compound & symmetry & case & functional & vacuum work function [eV] \\
\hline
(110)-oriented CuAuTiHf surface & P4mm & film thickness 9.3 Å & HISS & 4.5 \\
Fe3Ni & R-3m & (0001) surface, 5.7 Å film & DFT (r2SCAN) & 4.0 \\